Simulation summary

## (101) surface of α-cristobalite SiO₂ with 4.9 Q³ silanols/nm², band of the O-H stretch of hydrogen-bonded OH bonded to Si (the lower in wavenumber of 2 such; one mode per cell) at the reacting site before the step Ta-O-H* + HfCl4 → Ta-O-HfCl3* + HCl (earlier: TaCl5 binds at O-H and loses Cl as HCl, then H2O replaces the grafted group's Cl with OH, releasing HCl (four times)), simulation cell of 1.6 nm²
rev-vdW-DF2 results
remark: not checked against measurements
IR intensity per cell with the field normal to the surface: 280 km/mol

## Si(001)-(2×1) with its outermost layer of Ge, otherwise H-terminated, band of the antisymmetric Ge-Si stretch of SiH2 bonded to two Ge (one mode per cell) at the reacting site before the step SiH2* → Si* + H2(g) (bridging the two atoms of one dimer (Ge and Ge)), simulation cell of 2.4 nm²
PBEsol results
remark: not checked against measurements; less sure, as it couples to atoms that were held
IR intensity per cell with the field normal to the surface: 0.0 km/mol

## β-Si₃N₄(10-10) (NH₂: 4.5 nm⁻², NH: 4.5 nm⁻²), band of the wag of NH2 bonded to Hf and Si (mixed with the twist of NH2 bonded to Hf and Si; one mode per cell) at the reacting site after the step N-H* + HfCl4 → N-HfCl3* + HCl, simulation cell of 1.3 nm²
rev-vdW-DF2 results
remark: not checked against measurements; the product may have lower forms
IR intensity per cell with the field normal to the surface: 28 km/mol